Computed values

According to r2SCAN, Ba2Mg17 in R-3m has an rms Fermi velocity √⟨v_F²⟩ of 0.44 ×10⁶ m/s, an electron–phonon coupling-weighted log-average phonon energy ħω_log of 17 meV, an α²F(ω)/ω-weighted RMS phonon energy of 20 meV, a λ⟨(ħω)²⟩ of 140 meV², a phonon energy at 50% of the integrated e-ph coupling strength λ of 19 meV and a maximum phonon energy of 37 meV.